Compound; Case; Method; Remark; Result
bilayer of H-MoSeTe (Se-Mo-Te from the bottom) in AbA AbA stacking; sites labeled bottom to top, uppercase for anions and lowercase for cations; optB86b-vdW; "not checked against measurements; sensitive to the choice of valence shells"; "ΔE_tot w.r.t. AbA BcB stacking 87.24 meV per unit cell; van der Waals gap (distance between facing atomic planes) 3.945 Å"
a bilayer of H-MoSTe (S-Mo-Te from the bottom) midway between AbA BcB and AbA CaC stacking; sites lettered from the bottom, anions in capitals; DFT-LDA; "not checked against measurements; rough, as the gap is nearly or fully closed"; "ΔE_tot w.r.t. AbA BcB stacking 34.88 meV per unit cell; van der Waals gap (distance between facing atomic planes) 3.230 Å; electrostatic potential of the top vacuum region relative to the bottom one 2518.5 mV"